DFT results

According to VASP (PBEsol), SnO, doped with 10^20.1 cm⁻³ Tl, grown at 400 °C with anion share 1 and 10^−2.5 bar of hydrogen, annealed at 275 °C (remark: hydrogen from H2 or its compound with the anion, whichever gives it the lower chemical potential) has a log10 hole carrier concentration (cm-3) of 20.12, a log10 of the compensating charge concentration in cm⁻³ of 14.24 and a solute supersaturation Δμ of 0.181 eV.

At the VASP (PBEsol with hybrid band edges) level, CuI, doped with 10^18 cm⁻³ Se, grown at 150 °C with anion share 0.7 shows a log10 hole carrier concentration (cm-3) of 18.27, an acceptor level E$_A$ of 0.375 eV, a log10 of the compensating charge concentration in cm⁻³ of 17.7 and a solute supersaturation Δμ of 0.170 eV.

At the VASP (PBEsol) level, GaSe (Be doping 10^17.3/cm³, Te doping 10^19.5/cm³, growth temp. 900°C, anion share 0.85) shows a log10 hole carrier concentration (cm-3) of 15.88, a log10 of the compensating charge concentration in cm⁻³ of 17.26, a decimal logarithm of the solubility in atoms per cubic centimetre of 18.38 and a solute supersaturation Δμ of -0.265 eV.

According to VASP (PBEsol with hybrid band edges), 10^16.7 cm⁻³ Mg-doped InP from growth at 1000 °C and anion share 0.7 has a log10 hole carrier concentration (cm-3) of 16.65, a log10 of the compensating charge concentration in cm⁻³ of 15.69, a decimal logarithm of the solubility in atoms per cubic centimetre of 19.05 and a solute supersaturation Δμ of -0.804 eV.

According to VASP (PBEsol with hybrid band edges), lithium-doped CuI containing 20 mol% CuBr, with a dopant concentration of 10^17.3 cm⁻³, grown at 350 °C and anion share 0.8 has a log10 hole carrier concentration (cm-3) of 18.92 and a log10 of the compensating charge concentration in cm⁻³ of 18.42.

At the VASP (PBEsol with hybrid band edges) level, Al-doped 4H-SiC (10^19.3 cm⁻³) grown at 2000 °C with an anion share of 1 shows a log10 hole carrier concentration (cm-3) of 16.91, an acceptor level E$_A$ of 0.354 eV and a solute supersaturation Δμ of -0.617 eV.

At the VASP (PBEsol) level, BAs:Be,S with 40% BP ([Be] = 10^19.7 cm⁻³, [S] = 10^18.8 cm⁻³, growth temperature 900 °C, anion share 0.2) shows a log10 hole carrier concentration (cm-3) of 19.64, an acceptor level E$_A$ of 0.0556 eV, a decimal logarithm of the solubility in atoms per cubic centimetre of 14.97 and a solute supersaturation Δμ of 0.447 eV.

At the DFT code (r2SCAN) level, 10^18.5 cm⁻³ Sb-doped MoTe$_2$ from growth at 650 °C and anion share 0 shows a log10 hole carrier concentration (cm-3) of 18.04, an acceptor level E$_A$ of 0.121 eV, a decimal logarithm of the solubility in atoms per cubic centimetre of 19.23 and a solute supersaturation Δμ of -0.158 eV.

According to VASP (PBEsol), 10^16.89 cm⁻³ P-doped ZnTe from growth at 450 °C and anion share 0.31 has a log10 hole carrier concentration (cm-3) of 16.90, an acceptor level E$_A$ of 0.0447 eV and a solute supersaturation Δμ of -0.679 eV.

According to VASP (PBEsol), ZnTe, doped with 10^20.6 cm⁻³ As and 10^20.5 cm⁻³ In, grown at 1000 °C with anion share 0.25 and 10^0 bar of hydrogen has a log10 hole carrier concentration (cm-3) of 19.91, a decimal logarithm of the solubility in atoms per cubic centimetre of 20.78 and a solute supersaturation Δμ of -0.185 eV.

According to HSE (33% exact exchange) defect energies in mass action, SnO, doped with 10^19.7 cm⁻³ Na, grown at 700 °C with anion share 1 has a log10 hole carrier concentration (cm-3) of 19.61, a decimal logarithm of the solubility in atoms per cubic centimetre of 19.69 and a solute supersaturation Δμ of 0.00368 eV.

At the DFT code (r2SCAN) level, beryllium-doped GaP containing 38 mol% GaAs, with a dopant concentration of 10^19.3 cm⁻³, after growth in 10^−1 bar of hydrogen at 720 °C and anion share 0.5 followed by annealing at 550 °C shows a log10 hole carrier concentration (cm-3) of 19.30, an acceptor level E$_A$ of 0.0320 eV and a solute supersaturation Δμ of -0.342 eV.

At the DFT code (r2SCAN) level, SnS grown in a hydrogen ambient (10^0 bar, 650 °C, anion share 1) with Na at a doping level of 10^19.3 cm⁻³ (remark: hydrogen from H2 or its compound with the anion, whichever gives it the lower chemical potential) shows a log10 hole carrier concentration (cm-3) of 20.34, a log10 of the compensating charge concentration in cm⁻³ of 14.8, a decimal logarithm of the solubility in atoms per cubic centimetre of 20.68 and a solute supersaturation Δμ of -0.383 eV.

According to VASP (PBEsol), 10^20.21 cm⁻³ Zn-doped GaSb from growth at 700 °C and anion share 0.6 has a log10 hole carrier concentration (cm-3) of 20.21, an acceptor level E$_A$ of 0.0105 eV, a log10 of the compensating charge concentration in cm⁻³ of 15.8 and a solute supersaturation Δμ of -0.382 eV.

According to VASP (PBEsol with hybrid band edges), 10^20.7 cm⁻³ Nb-doped WS$_2$ from growth at 1100 °C and anion share 0.7 has a log10 hole carrier concentration (cm-3) of 20.70, a decimal logarithm of the solubility in atoms per cubic centimetre of 20.44 and a solute supersaturation Δμ of 0.185 eV.

According to HSE (25% exact exchange, 33% in cubic BN) defect energies in mass action, BAs, doped with 10^19.36 cm⁻³ Be, grown at 800 °C with anion share 0 and 10^−1 bar of hydrogen, annealed at 700 °C has a log10 hole carrier concentration (cm-3) of 19.36, a decimal logarithm of the solubility in atoms per cubic centimetre of 18.79 and a solute supersaturation Δμ of 0.246 eV.

At the DFT code (r2SCAN) level, 10^18.3 cm⁻³ Na-doped SnSe from growth at 300 °C and anion share 1 shows a log10 hole carrier concentration (cm-3) of 19.37, an acceptor level E$_A$ of 0.00104 eV and a solute supersaturation Δμ of -0.275 eV.

According to HSE (25% exact exchange in Si, 33% in Ge) defect energies in mass action, Ga-doped SiGe (35% Ge, [Ga] = 10^19.4 cm⁻³) grown at 400 °C has a log10 hole carrier concentration (cm-3) of 19.40 and a solute supersaturation Δμ of 0.215 eV.

At the VASP (PBEsol) level, Si with 10% Ge, doped with 10^19.25 cm⁻³ B, grown at 800 °C shows a log10 hole carrier concentration (cm-3) of 19.25, a decimal logarithm of the solubility in atoms per cubic centimetre of 19.40 and a solute supersaturation Δμ of -0.0358 eV.

According to our DFT code (r2SCAN), the 4H polytype of SiC containing 10^17.5 Al atoms/cm³ and 10^17.2 Sn atoms/cm³ as dopants after growth at 1950 °C in a 10^−1 bar hydrogen ambient with anion share 1 (remark: hydrogen from H2 or its compound with the anion, whichever gives it the lower chemical potential) has a log10 hole carrier concentration (cm-3) of 17.09, a log10 of the compensating charge concentration in cm⁻³ of 12.99, a decimal logarithm of the solubility in atoms per cubic centimetre of 20.42 and a solute supersaturation Δμ of 0.0458 eV.

According to VASP (PBEsol with hybrid band edges), GaP with 10% GaAs, doped with 10^19.6 cm⁻³ Be and 10^19.5 cm⁻³ Te, grown at 1000 °C with anion share 0.45 has a log10 hole carrier concentration (cm-3) of 18.90, a decimal logarithm of the solubility in atoms per cubic centimetre of 20.26 and a solute supersaturation Δμ of -0.274 eV.

According to our DFT code (r2SCAN), Ge–10% Si alloy grown at 900 °C with Ga and Sb concentrations of 10^20.45 and 10^20 cm⁻³ respectively has a log10 hole carrier concentration (cm-3) of 20.26, an acceptor level E$_A$ of 0.0116 eV and a decimal logarithm of the solubility in atoms per cubic centimetre of 20.97.

According to HSE (33% exact exchange) defect energies in mass action, 10^18.1 cm⁻³ Si-doped GaSb from growth at 520 °C and anion share 0.5 has a log10 hole carrier concentration (cm-3) of 18.10, a log10 of the compensating charge concentration in cm⁻³ of 14.79, a decimal logarithm of the solubility in atoms per cubic centimetre of 18.70 and a solute supersaturation Δμ of -0.185 eV.

At the VASP (PBEsol) level, 10^18.85 cm⁻³ Be-doped GaSb from growth at 600 °C and anion share 0.5 shows a log10 hole carrier concentration (cm-3) of 19.43, a log10 of the compensating charge concentration in cm⁻³ of 14.11 and a solute supersaturation Δμ of -0.479 eV.

According to VASP (PBEsol with hybrid band edges), Ga-doped SiGe (5% Ge, [Ga] = 10^18.5 cm⁻³) grown at 700 °C has a log10 hole carrier concentration (cm-3) of 18.35, an acceptor level E$_A$ of 0.0413 eV, a decimal logarithm of the solubility in atoms per cubic centimetre of 19.01 and a solute supersaturation Δμ of -0.195 eV.

According to HSE (25% exact exchange in Si, 33% in Ge) defect energies with mass action, 10^20.22 cm⁻³ Ga-doped germanium grown at a temperature of 600 °C has a log10 hole carrier concentration (cm-3) of 20.22.

According to HSE (33% exact exchange) defect energies in mass action, lithium-doped MgTe containing 45 mol% ZnTe, with a dopant concentration of 10^15.8 cm⁻³, grown at 700 °C and anion share 1 has a log10 hole carrier concentration (cm-3) of 15.76 and a log10 of the compensating charge concentration in cm⁻³ of 13.27.

According to VASP (PBEsol with hybrid band edges), 10^20 cm⁻³ Zn-doped AlSb from growth at 900 °C and anion share 0.67 has a log10 hole carrier concentration (cm-3) of 19.93, an acceptor level E$_A$ of 0.0335 eV and a solute supersaturation Δμ of -0.0338 eV.

According to VASP (PBEsol with hybrid band edges), Ga-doped GeSi (30% Si, [Ga] = 10^20.35 cm⁻³) grown at 900 °C has a log10 hole carrier concentration (cm-3) of 20.35 and an acceptor level E$_A$ of 0.0186 eV.

At the VASP (PBEsol with hybrid band edges) level, 10^19.3 cm⁻³ Ta-doped WSe$_2$ from growth at 1000 °C and anion share 0.5 shows a log10 hole carrier concentration (cm-3) of 18.30, an acceptor level E$_A$ of 0.158 eV, a decimal logarithm of the solubility in atoms per cubic centimetre of 20.76 and a solute supersaturation Δμ of -0.844 eV.

According to VASP (PBEsol), silicon containing 10^20.25 boron atoms per cm³, grown in a 10^−1 bar hydrogen atmosphere at 1200 °C and then heat-treated at 300 °C has a log10 hole carrier concentration (cm-3) of 20.25 and a solute supersaturation Δμ of 0.0106 eV.

According to HSE06 defect energies with mass action, WS2 with 30% WSe2, doped with 10^20.6 cm⁻³ Ta, grown at 1100 °C with anion share 0.7 has a log10 hole carrier concentration (cm-3) of 20.60 and a solute supersaturation Δμ of -0.169 eV.